Simulation summary

substrate-free GeO$_2$ film (tetragonal rutile, P42/mnm) with (001) orientation and 10 layers of cations, 2×2 supercell, 8 H$_2$O adsorbed on each surface per 78 Å² cell
functional: one-shot HSE06 on r2SCAN+rVV10 orbitals and geometries
remark: not checked against measurements
energy with respect to bulk rutile (P42/mnm) and gas-phase H$_2$O at 0 K: -48.9 meV per cation

6-cation-layer free-standing (100) slab of α-PbO$_2$-structured TiO$_2$ (Pbcn), top and bottom surfaces each with 1 H$_2$O added per 27 Å², Miller indices of the 4.5 × 5.5 × 4.9 Å cell
functional: one-shot HSE06 on r2SCAN+rVV10 orbitals and geometries
remark: not checked against measurements; these methods wrongly put other TiO2 phases below rutile
energy with respect to bulk rutile (P42/mnm) and gas-phase H$_2$O at 0 K: 135.1 meV per cation
excess energy of the underlying bulk polymorph over bulk rutile (P42/mnm): -8.7 meV per cation